Al2 Ru1 Ti1 W1 in #107, uniaxially strained by +2% along [100], zero transverse strain
functional: PBEsol
remark: doubtful
energy relative to the unstrained cell: 4.055 meV/atom

Co3 Ge2 Si1 Ta3 in #174
functional: MACE-MPA-0 (machine-learned potential)
energy of formation: -0.44 eV per atom

ordered InP₀.₅As₀.₅ in #115
functional: PET-OMat-S (machine-learned potential)
lowest optical phonon at the zone centre (negative if imaginary): 59.58 cm⁻¹

Ba1 O6 Sr1 Zr2 in #38, under biaxial strain of +3% in the (001) plane
functional: PBE
remark: doubtful
hole mass (harmonic mean over directions): 1.262 m_e